We ran r²SCAN+rVV10 on a surface In atom (bonded to 5 O, and to Cl of the adsorbate; 1.3 Å below the adsorbate-free surface's top heavy atom) beside reacted TaCl5 (split into Cl4Ta (on In and O) and Cl (on In)) on clean bixbyite In2O3(111) surface (surface concentration Γ = 0.56 nm⁻²) (remark: other products may be lower) and found that its shortest bond length In-O is 2.09 Å, its longest bond length In-O is 2.28 Å and its bond length In-Cl (to the adsorbate) is 2.51 Å.